First-principles data

## MgCN2 (I-42d)
hybrid DFT (HSE06) results
calculated Eg: 5.4 eV

## Ga2Al2In3P7 (Imm2)
DD-r2SCANH results
calculated Eg: 2.4 eV